Simulation summary

When RbCr2F6 (P2/m) is calculated with r2SCAN+U, the net magnetic moment is 0.00 μB per atom. When tetragonal BaAuSnGe2 (I4mm) is calculated with DFT-r2SCAN, the density is 8.01 g/cm³, the energy above competing phases is 35 meV/atom, the cohesive energy is 3.78 eV/atom and the states at Fermi level is 0.24 per eV per atom.